First-principles data

Calculations on the band of the wag of CH2 bonded to C and S (mixed with the rock of CH3 bonded to C; one mode per cell) at the reacting site after the step EtSH → SEt* + H* (EtSH dissociates at a bond to H) on Mo(110) with no preadsorbed species (1.1 nm² supercell) with r²SCAN+rVV10 (remark: not checked against measurements; the product may have lower forms) yield an infrared intensity I⊥ (per cell, field perpendicular to the surface plane) of 8.4 km/mol.

Calculations on diamond(111), with one H on each top C atom, after replacing 1.1 H per nm² by F (surface unit cell of 0.88 nm²) with r²SCAN+rVV10 (remark: from a provisional projection) yield a ⟨ICOHP⟩ of F–C bonds, added F bound to 1 C of -10.43 eV and an ICOBI bond index of the F–C bonds, averaged over added F with C coordination number 1 of 0.81.

Calculations on an O atom (bonded to 3 In and 1 Ga; 2.76 Å from the defect) at an O vacancy holding one H (charge -1; as H on metal; the missing O was bonded to 3 In and 1 Ga; nearest metals Ga at 1.7 Å, In at 2.0 Å, In at 2.4 Å, In at 2.7 Å and In at 2.9 Å) in amorphous In-Ga oxide (In:Ga = 1:1) with r2SCAN (remark: not checked against measurements; a learned potential made the glass; the structure isn't a minimum in HSE06; it may ionize in a larger cell; metals trap two of the electrons, and in HSE06 such forms are almost never as stable as charge +1; without the cell's charged background, about 0.2 eV higher per unit of positive charge; with the core hole its sign may differ) yield a ΔEB(O 1s, initial state) with respect to the pristine-film O average of -0.01 eV and an initial-state chemical shift of the O 1s XPS binding energy from the same atom's defect-free value of -0.06 eV.

Calculations on the Ga-O pair (Ga on Si's site and O off-centre on a vacant Ni site) in NiSi (space group Pnma) (MnP type structure, 96-site supercell) with PBEsol on rescaled r²SCAN geometries (remark: not checked against measurements; may include binding to the vacancy beside O) yield a binding energy of the lowest-energy configuration found (positive = attractive) of 0.183 eV.

With PBEsol on HSE06 geometries, we obtain for the Cr_Ge defect in alpha-Ge (at the measured lattice, charge -1, spin 3/2, about C3v symmetry, nucleus: Ge with 3 Ge at 2.42 to 2.46 Å and 1 Cr at 2.46 Å, 2.46 Å from the atom with the most spin, mean of 3 alike) (remark: may be spin-contaminated; sensitive to the k-mesh; the isotropic part lacks core polarization) an a_iso(⁷³Ge) of 20.4 MHz and a b(⁷³Ge) (hyperfine tensor with A∥ = a + 2b) of 1.38 MHz.

With r²SCAN+rVV10//rev-vdW-DF2, we obtain for the Langmuir–Hinshelwood step NiCl₂* + Si(CH₃)₃* → NiCl* + SiCl(CH₃)₃* on Ni(111) (remark: this method puts whole depositions too far uphill) a surface reaction energy ΔE, each adsorbate in its own cell of 0.98 eV.

Calculations on the Ag_Al defect in luzonite Ga₃AlAs₄ (ordered phase of the alloy) with r²SCAN with HSE06 band edges yield a zero-phonon transition energy for hole capture by the q = -2 defect of 0.84 eV.

With TASK, we obtain for extra O atom at an interstitial site near the amorphous HfO₂/amorphous In₂O₃ interface (at a depth of 1.0 Å in amorphous In₂O₃ from interface 1, first shell of 1 Hf + 2 In for defect charge +2 and 2 Hf + 2 In for -2) (remark: one site in one model; a metastable level in HSE06; the glass itself may hold the carrier; the defect moves or rebonds away from this site; not converged with the cell's size; its depth differs with its charge; the same calculation in HSE06 missed its lab check) a (0/-1) charge transition level above the VBM of amorphous In₂O₃ of 1.07 eV and a (-1/-2) charge transition level above the VBM of amorphous In₂O₃ of 0.52 eV.

Calculations on S on O's site next to Sn on Hf's site in monoclinic HfO2 (space group P21/c) (charge +1, spin 1/2, on the O site with 3 Hf at a mean 2.08 Å, about C1 symmetry, nucleus: S with 1 Sn at 2.33 Å, 2 O at 2.37 to 2.61 Å and 3 Hf at 2.48 to 2.88 Å, part of the defect and with the most spin) with PBEsol on HSE06 geometries (remark: this charge is never the stable one; the isotropic part lacks core polarization) yield an A_iso(³³S) of 27.9 MHz and an anisotropic ³³S hyperfine parameter b (A∥ = a + 2b) of 46.1 MHz.

With harmonic transition-state theory on RPBE//rev-vdW-DF2, we obtain for the reaction CuI* + Al* → AlI* + Cu* on Al/Cu-terminated θ-CuAl2(101) a log₁₀(k1/s⁻¹), forward step, per site with θ = 1 for each adsorbed reactant, T = 200 °C of 9.7, a log₁₀(k1/s⁻¹), forward step, per site with θ = 1 for each adsorbed reactant, T = 300 °C of 10.2, a log₁₀(k1/s⁻¹), forward step, per site with θ = 1 for each adsorbed reactant, T = 400 °C of 10.5 and a log10 of the reverse rate constant in s⁻¹ at 300 °C, per site at unit coverages of 8.9.

Calculations on a single Ir adatom on the Pt(111) surface with RPBE (remark: the same calculation in r2SCAN+rVV10 missed its lab check on barriers) yield an Ed (hopping, easiest direction) of 0.362 eV and an exchange diffusion barrier with a surface atom of 0.934 eV.

Calculations on the Si_Hf defect in HfZrO₄ (space group Pc) (net spin moment: 0 μB for charge 0, 1 μB for charge -1, metastable defect configuration for charge 0) with HSE06 (remark: the host also self-traps holes; such values missed their lab check) yield an emission linewidth at 0 K for hole capture by the -1 charge state of 0.47 eV.

With transition-state theory on r²SCAN+rVV10, we obtain for a lone Sn ad-atom directly on InAs(110), with no layer in between (remark: this method missed its lab check on barriers; the adatom is metastable, as it's lower once it enters or rearranges the surface) a jump rate per path along the easiest diffusion direction at 25 °C of 94000 s⁻¹, a jump rate per path along the easiest diffusion direction at 100 °C of 2.7e+06 s⁻¹, a jump rate per path along the easiest diffusion direction at 250 °C of 1.3e+08 s⁻¹ and a jump rate per path along the easiest diffusion direction at 400 °C of 1.1e+09 s⁻¹.

Calculations on the gas-phase formation of WH₂F₄ and SiH₃F from WHF₅ and SiH₄ via ligand exchange with CCSD(T)//ωB97X-D3(BJ) (remark: not checked against measurements) yield an enthalpy of reaction at 298 K of -41.2 kJ/mol.

With HSE06+D3(BJ), we obtain for S on O's site near the interface of amorphous HfO2 on monolayer MoS2 (0.9 Å into the amorphous HfO2 from interface 2, at a site bonded to 3 Hf) (remark: one site in one model; a metastable level; a nearby site is lower; a lower state of another sort isn't counted; includes a wider rearrangement of the stack; this method missed its lab check) a CTL (+2/+1) referenced to the VBM of single-layer MoS₂ of 2.12 eV, an ε(+2/+1) below the CBM of monolayer MoS₂ of 0.00 eV, a (+2/+1) charge transition level above the VBM of amorphous HfO₂ of 3.03 eV and a (+2/+1) charge transition level below the CBM of amorphous HfO₂ of 2.53 eV.

Calculations on Ag diffusion along the coincidence interface of Cu(111) with Ru(0001) (matched at 13:12 surface cells, rotated by 16.1°, Ru strained by -2.7% and -2.7%) with RPBE (remark: the same calculation in r2SCAN missed its lab check; an idealized interface) yield a diffusion barrier of the Ag_CuV_Cu pair along [1̄01] of 0.72 eV and a diffusion barrier of the Ag_CuV_Cu pair along [12̄1] of 0.72 eV.